We ran r²SCAN on Mg10Zn3Ga3 (space group P-62m, no. 189) and found that its formation enthalpy is -0.10 eV per atom.

We ran r²SCAN on Y2ZnGa (space group P4/mmm, no. 123) and found that its formation enthalpy is -0.54 eV per atom.

We ran r²SCAN+rVV10 on (O2)Bi2F7 (space group C2/m, no. 12) and found that its formation enthalpy is -1.86 eV per atom.

When MgCo4(P2O7)4 (space group P1) is calculated with r²SCAN+U, the formation enthalpy is -2.04 eV per atom.

When CsGeClF2 (space group P2_1/m, no. 11) is calculated with r²SCAN+rVV10, the formation enthalpy is -2.31 eV per atom.

We ran r²SCAN on NaNpO2(AsO4) (space group P-1, no. 2) and found that its formation enthalpy is -2.30 eV per atom.

When Na3Y2(BO3)3 (space group Amm2) is calculated with r²SCAN, the formation enthalpy is -2.88 eV per atom.

When Ni(PF6)2 (space group P-1) is calculated with r²SCAN+U+rVV10, the formation enthalpy is -2.68 eV per atom.

When Hf3MnFe2 (space group P4/mmm, no. 123) is calculated with r²SCAN, the formation enthalpy is -0.09 eV per atom.

When YPt2In7 (space group I4/mmm, no. 139) is calculated with r²SCAN, the formation enthalpy is -0.59 eV per atom.

We ran r²SCAN on MnPd14Au (space group P4/mmm, no. 123) and found that its formation enthalpy is -0.11 eV per atom.

We ran r²SCAN on Sc2HfIr (space group Cmcm, no. 63) and found that its formation enthalpy is -0.57 eV per atom.

We ran r²SCAN on Ba2PuTaO6 (space group C2/m, no. 12) and found that its formation enthalpy is -3.32 eV per atom.

When La2Mg4CoIr (space group Amm2, no. 38) is calculated with r²SCAN, the formation enthalpy is -0.26 eV per atom.

When ZnInGaTe2S2 (space group P1, no. 1) is calculated with r²SCAN+rVV10, the formation enthalpy is -0.62 eV per atom.

When DyAlO3 (Pnma) is measured, the formation enthalpy is -1794.6 kJ/mol (perovskite, 298 K). We ran r²SCAN on DyAlO3 perovskite and found that its formation enthalpy is -3.67 eV per atom.